Computed values

the bcc W Σ3[1-10](441)/(225) ATGB was studied in DFT (PBEsol) (remark: the same calculation in r2SCAN missed its lab check), where its specific grain boundary energy equals 2.247 J/m2.
the Σ43 (556)[1-10] symmetric tilt grain boundary in bcc Mo was studied in RPBE (remark: the same calculation in r2SCAN missed its lab check), where its specific grain boundary energy equals 1.849 J/m2.
Within r2SCAN meta-GGA, the Σ27 (552)[1-10] symmetric tilt grain boundary in bcc Ta (remark: this method missed its lab check; may depend on the cell's size) is found to have an interfacial energy of the grain boundary of 1.345 J/m2 and a ΔV/A of 0.14 angstrom.
the Σ19 (116)[1-10] symmetric tilt grain boundary in CsCl-type RuAl was studied in r2SCAN meta-GGA (remark: not checked against measurements), where its interfacial energy of the grain boundary equals 1.56 J/m2 and its ΔV/A equals 0.20 angstrom.
Within r2SCAN meta-GGA, the Σ11 (113)[1-10] symmetric tilt grain boundary in rock-salt ZrN (remark: not checked against measurements) is found to have an interfacial energy of the grain boundary of 2.078 J/m2 and a ΔV/A of 0.86 angstrom.
Within DFT (PBEsol), the Σ33 [1-10] symmetrical tilt boundary with a (118) boundary plane in f.c.c. copper (remark: the same calculation in r2SCAN missed its lab check; a lower structure may exist; may depend on the cell's size) is found to have a specific grain boundary energy of 0.713 J/m2.
Within r2SCAN meta-GGA, the Σ5 (310)[001] symmetric tilt grain boundary in CsCl-type RhAl (remark: not checked against measurements) is found to have an interfacial energy of the grain boundary of 1.503 J/m2 and a ΔV/A of 0.47 angstrom.
Within DFT (PBEsol), the asymmetric 22.6° grain boundary (13 -11 3)/(7 13 -9) (Σ13) in fluorite CoSi2 (remark: not checked against measurements) is found to have an interfacial energy of the grain boundary of 1.01 J/m2.
the (1 1 10)[1-10] symmetrical tilt grain boundary in C11b MoSi2 was studied in RPBE (remark: not checked against measurements), where its specific grain boundary energy equals 2.018 J/m2.
the asymmetric 35.4° grain boundary (1 -4 1)/(-11 -4 5) (Σ27) in CsCl-type NiAl was studied in RPBE (remark: not checked against measurements), where its interfacial energy of the grain boundary equals 1.13 J/m2.
Σ3 (111)[1-10] STGB in fcc Ag was studied in RPBE (remark: the same calculation in r2SCAN missed its lab check; sensitive to the k-points), where its specific grain boundary energy equals 0.005 J/m2.
the (20-23) twin boundary in WC-type WC was studied in r2SCAN meta-GGA (remark: not checked against measurements), where its interfacial energy of the grain boundary equals 3.346 J/m2 and its ΔV/A equals 0.12 angstrom.
the Σ83 (735)[11-2] symmetric tilt grain boundary in rock-salt TiN was studied in r2SCAN meta-GGA (remark: not checked against measurements), where its interfacial energy of the grain boundary equals 2.541 J/m2 and its ΔV/A equals 0.49 angstrom.
Within r2SCAN meta-GGA, the Σ25 (430)[001] symmetric tilt grain boundary in diamond-cubic Si (remark: not checked against measurements; may depend on the cell's size) is found to have a specific grain boundary energy of 0.670 J/m2 and a ΔV/A of -0.02 angstrom.
Within DFT (PBEsol), the asymmetric 61.9° grain boundary (1 -5 5)/(-7 -1 1) (Σ17) in L12 Al3Lu (remark: not checked against measurements; may depend on the cell's size) is found to have an interfacial energy of the grain boundary of 0.74 J/m2.
Within r2SCAN meta-GGA, the asymmetric 44.4° grain boundary (1 -11 5)/(-1 -1 1) (Σ21) in fcc Al (remark: not checked against measurements; sensitive to the k-points) is found to have an interfacial energy of the grain boundary of 0.66 J/m2.
Within DFT (PBEsol), the (201)[010] symmetrical tilt grain boundary in C11b WSi2 (remark: not checked against measurements; a lower structure may exist) is found to have a specific grain boundary energy of 2.122 J/m2.
Within r2SCAN meta-GGA, the Σ55 (756)[11-2] symmetric tilt grain boundary in fcc Ir (remark: this method missed its lab check) is found to have a specific grain boundary energy of 1.562 J/m2 and a ΔV/A of 0.26 angstrom.
Within DFT (PBEsol), the asymmetric 93° grain boundary (-1 -1 0)/(4 0 1) in C49 ZrSi2 (remark: not checked against measurements) is found to have an interfacial energy of the grain boundary of 1.35 J/m2.
Within RPBE, fcc Rh [111]-tilt asymmetric GB (-1 7 -6)/(-2 3 -1) (33.3°) (remark: not checked against measurements) is found to have an interfacial energy of the grain boundary of 1.47 J/m2.
Within r2SCAN meta-GGA, the Σ5 (210)[001] symmetric tilt grain boundary in rock-salt MgO (remark: not checked against measurements) is found to have a specific grain boundary energy of 1.555 J/m2 and a ΔV/A of 1.00 angstrom.
the (112)-twin boundary in the C54 form of TiSi2 (axes ordered a < b < c) was studied in DFT (PBEsol) (remark: not checked against measurements), where its specific grain boundary energy equals 1.196 J/m2.
a (32-52) twin in hexagonal close-packed zirconium was studied in DFT (PBEsol) (remark: the same calculation in r2SCAN missed its lab check; a lower structure may exist; may depend on the cell's size), where its specific grain boundary energy equals 0.542 J/m2.
Within HSE06 hybrid DFT, the (401) twin boundary in β-Ga2O3 (remark: not checked against measurements) is found to have a specific grain boundary energy of 0.929 J/m2.
Within DFT (PBEsol), the Σ5 (001) twist grain boundary in CsCl-type IrAl (remark: not checked against measurements; a lower structure may exist) is found to have a specific grain boundary energy of 1.554 J/m2.
the Σ3 (111)[1-10] symmetric tilt grain boundary in L12 Al3Sc was studied in DFT (PBEsol) (remark: not checked against measurements; sensitive to the k-points), where its specific grain boundary energy equals 0.074 J/m2.
Within DFT (PBEsol), [1-100]-tilt (22-43) symmetric grain boundary in hexagonal close-packed ruthenium (remark: the same calculation in r2SCAN missed its lab check) is found to have a specific grain boundary energy of 2.248 J/m2.
the (21-31) twin boundary in WC-type TaN was studied in r2SCAN meta-GGA (remark: not checked against measurements), where its interfacial energy of the grain boundary equals 2.895 J/m2 and its ΔV/A equals 0.50 angstrom.
the (40-43) twin interface in MoP (WC type) was studied in DFT (PBEsol) (remark: not checked against measurements), where its specific grain boundary energy equals 1.751 J/m2.
Within DFT (PBEsol), the (112) twin interface in NiSi (MnP type) (remark: not checked against measurements) is found to have a specific grain boundary energy of 0.908 J/m2.
Within DFT (PBEsol), the Σ3 (55-1)/(117)[1-10] asymmetric tilt grain boundary in rock-salt TiC (remark: not checked against measurements) is found to have a specific grain boundary energy of 1.987 J/m2.
Within r2SCAN meta-GGA, the asymmetric 61.9° grain boundary (1 -5 5)/(-7 -1 1) (Σ17) in L12 Zr3Al (remark: not checked against measurements; may depend on the cell's size) is found to have an interfacial energy of the grain boundary of 0.7 J/m2.